First-principles data

dried amorphous SiO2 with 1.4 × 10¹⁴ free OH/cm² and strained, exposed surface Si, reaction O-H* + Ge2H6 → O-GeH3* + GeH4, in-plane cell area 1.45 nm²
functional: optB88-vdW//r2SCAN+rVV10
remark: r2SCAN+rVV10 missed its lab check on barriers; one patch of a glass that a learned potential made; the slab has a lower form
Ea from the adsorbed state: 2.07 eV
ΔETS (vs. separated reactants): 1.39 eV